With r²SCAN, we obtain for the NbMgO3 (0001) surface in R-3, no. 148 an E_surf of 1.17 J m⁻².
Calculations on the (11-22) surface of LiCr(SeO3)2 in P3 with r²SCAN+U (remark: may be polar) yield an E_surf of 0.72 J m⁻².
With r²SCAN+rVV10, we obtain for the (110) surface of NF3 in I-43d an E_surf of 0.07 J m⁻².
With r²SCAN, we obtain for the Au3Mn (221) surface in Pm-3m, no. 221 an E_surf of 1.01 J m⁻².
With r²SCAN+rVV10, we obtain for the SnPtS4 (01-13) surface in P-3m1, no. 164 an E_surf of 0.71 J m⁻².
With r²SCAN+rVV10, we obtain for the WTeSe (0001) surface in R3m, no. 160 an E_surf of 0.21 J m⁻².
Calculations on the IrRhNdLaO6 (11-1) surface in P21, no. 4 with r²SCAN (remark: may be polar) yield an E_surf of 1.68 J m⁻².
With r²SCAN+rVV10, we obtain for the Cs2MnAlC6N6 (110) surface in Fm-3m, no. 225 (nonmagnetic calculation) an E_surf of 1.05 J m⁻².
Calculations on the (100) surface of Ca2Cu9Au in Pmmm with r²SCAN yield an E_surf of 1.34 J m⁻².
With GGA-PBEsol, we obtain for the NiS (111) surface in P213, no. 198 (nonmagnetic calculation) an E_surf of 0.63 J m⁻².
With r²SCAN, we obtain for the SnBe2SiP4 (123) surface in I-4, no. 82 (remark: may be polar) an E_surf of 1.18 J m⁻².
With r²SCAN, we obtain for the BaLiH3 (221) surface in Pm-3m, no. 221 an E_surf of 0.69 J m⁻².
Calculations on the NbHfBa2O6 (100) surface in Fm-3m, no. 225 with r²SCAN+rVV10 yield an E_surf of 1.43 J m⁻².
With r²SCAN+rVV10, we obtain for the 1T-HfS2 (0001) surface in P-3m1, no. 164 an E_surf of 0.16 J m⁻².
Calculations on the ordered Hg0.25Cd0.75Se (310) surface in P-43m, no. 215 with r²SCAN+rVV10 (remark: perhaps lowered by a distortion) yield an E_surf of 0.47 J m⁻².
With r²SCAN, we obtain for the Ga3In5Sr3BaGe15 (01-12) surface in R3, no. 146 (remark: perhaps lowered by a distortion) an E_surf of 0.72 J m⁻².
Calculations on the HgScHo (201) surface in Pnma, no. 62 with r²SCAN yield an E_surf of 1.34 J m⁻².
With r²SCAN+rVV10, we obtain for the Sb3AsO6 (11-20) surface in R-3m, no. 166 an E_surf of 0.22 J m⁻².
Calculations on the ordered Mg0.5Zn0.5Cl2 (100) surface in I41cd, no. 110 with r²SCAN yield an E_surf of 0.21 J m⁻².
With r²SCAN, we obtain for the (021) surface of Ac3NbO7 in Cmm2 an E_surf of 0.77 J m⁻².
With r²SCAN, we obtain for the NiLaC2 (111) surface in Amm2, no. 38 (nonmagnetic calculation) an E_surf of 1.16 J m⁻².
With r²SCAN+U, we obtain for the Nb2CaO6 (10-11) surface in P-3, no. 147 an E_surf of 0.76 J m⁻².
Calculations on the (100) surface of Ba4PdSb2 in I-42d with r²SCAN (remark: may be polar) yield an E_surf of 0.60 J m⁻².
With r²SCAN, we obtain for the InCuP4 (010) surface in F222, no. 22 (remark: may be polar) an E_surf of 0.91 J m⁻².
With r²SCAN+rVV10, we obtain for the CsNaY3O2F9 (100) surface in Ama2, no. 40 an E_surf of 0.65 J m⁻².
Calculations on the (221) surface of YWB4 in Cmmm with r²SCAN+rVV10 yield an E_surf of 2.72 J m⁻².
With r²SCAN+rVV10, we obtain for the (11-2) surface of Cs2MgTiTe4 in C2/c an E_surf of 0.24 J m⁻².
With r²SCAN, we obtain for the (11-20) surface of MnNi4Al2Si in R-3m an E_surf of 1.62 J m⁻².
With r²SCAN+rVV10, we obtain for the In3Br4 (100) surface in Pm-3m, no. 221 an E_surf of 0.06 J m⁻².
With r²SCAN+rVV10, we obtain for the GaBa2N2 (105) surface in I4/mmm, no. 139 an E_surf of 0.43 J m⁻².
With r²SCAN, we obtain for the (010) surface of HfTiN in Cmmm an E_surf of 2.53 J m⁻².
Calculations on the Cu4B9Se9 (001) surface in P-1, no. 2 with r²SCAN yield an E_surf of 0.15 J m⁻².